Computed values

r2SCAN+rVV10 gives an S atom (in SH; bonded to H, and to Si of the surface) of reacted atomic S (turned into SH (with H from the slab, on Si)) on Si(111):H with a single H on every topmost Si atom (coverage 0.87 per nm²) (remark: other products may be lower) an internuclear distance of the sulfur-hydrogen bond of 1.35 Å, a r(S_ads–Si_surf) of 2.16 Å and a vertical offset Δz from the highest non-H atom of the pre-adsorption surface of 2.1 Å.